Simulation summary

| Crystal | Symmetry | Case | Method | Remark | Ratio of the island's greatest width to its least | Share of the island's perimeter (taken by the close-packed steps (A and B in turn)) [%] | Share of the island's perimeter (taken by the open step along [1-100]) [%] |
|---|---|---|---|---|---|---|---|
| Co | P6$_3$/mmc, #194 | large 1-ML-high island on the (0001)-oriented surface, unreconstructed, Wulff shape at 0 K from the close-packed steps (A and B in turn) and the open step along [1-100] | r2SCAN+rVV10 on rescaled PBEsol geometries | this method missed its lab check | 1.04 | 52 | 48 |